[VO(C2HO4)(C2H2O4)(OH)(H2O)2]+ (solvent: water) (octahedral, singlet, ligand bound by 2 carboxyl O, protonated at carboxyl O ×3; ligand, in any protonation state: oxalate) was studied in B3LYP-D4/C-PCM with 12 explicit outer waters (remark: a species often fell apart among outer waters), where its mean bond length from V to the ligand's carboxyl O equals 2.153 Å, its mean bond length from V to oxo equals 1.559 Å, its mean bond length from V to hydroxide equals 1.748 Å, its mean bond length from V to water equals 2.019 Å, its number of hydrogen bonds donated to the outer waters equals 7 and its number of hydrogen bonds accepted from the outer waters equals 5.